MnGeCl<sub>4</sub> (C2/m), atomically thin sheet, 2 monolayers | LDA | largest local spin magnetic moment μ<sub>spin</sub>: 4.309 μB
cadmium tin oxide (Cd<sub>2</sub>SnO<sub>4</sub>) (C2/m), (110) face, 12.5 Å thin film | mBEEF (remark: doubtful: it includes the strain energy of another functional's geometry) | surface energy: 0.5 J/m²